At the DD-PBE0 on r2SCAN geometries level, an extra Zn atom in amorphous SiO2 of ordinary density, built by bond switching (charge 0, mean over cells' lowest sites) (remark: not checked against measurements; the glass is a bond-switching model) shows a solution energy referenced to the isolated Zn atom of 0.12 eV.

At the ωB97X-D3(BJ) level, gaseous Si(CH3)3(OSiH2OSiH2OSiH2OSiH2N(CH3)2) shows an electric dipole magnitude of 1.23 D.